DFT results

When Cu1 Pd2 Zr1 [I4/mmm] is calculated with SevenNet-l3i5 (machine-learned potential), the bulk modulus B$_{0}$ is 154 GPa.
When Mg1 Rh2 Sn2 Y1 [P-3m1] is calculated with r²SCAN, the bulk modulus B$_{0}$ is 98 GPa.
We ran GGA-PBEsol on Hg1 S2 Te1 Zn2 [Imm2] and found that its bulk modulus B$_{0}$ is 61 GPa.
When Mo1 N2 Ti1 [P4/mmm] is calculated with MACE-MPA-0 (machine-learned potential), the bulk modulus B$_{0}$ is 280 GPa.
When Mn1 O6 Sr2 U1 [Fm-3m] is calculated with SevenNet-l3i5 (machine-learned potential), the bulk modulus B$_{0}$ is 101 GPa.
When Mo1 Se6 Sr3 [C2/m] is calculated with PET-MAD-S 1.6 (machine-learned potential), the bulk modulus B$_{0}$ is 34 GPa.
When CdAl2B6 [P6/mmm] is calculated with PET-OMAD-S (machine-learned potential), the bulk modulus B$_{0}$ is 186 GPa.
When V5RuGe2 [P-4m2] is calculated with HSE, the bulk modulus B$_{0}$ is 229 GPa.
We ran r²SCAN on BaCu3Si [P4/nmm] and found that its bulk modulus B$_{0}$ is 71 GPa.
We ran r²SCAN on Bi1 Ge1 Rb1 [P6$_{3}$mc] and found that its bulk modulus B$_{0}$ is 25 GPa.
We ran GGA-PBEsol on Cd1 Ge1 O4 Rb2 [I-4] and found that its bulk modulus B$_{0}$ is 52 GPa.
When Cu3 Ti1 [Pm-3m] (using the TiPd$_{3}$ cell parameters) is calculated with GGA-PBEsol, the bulk modulus B$_{0}$ is 78 GPa.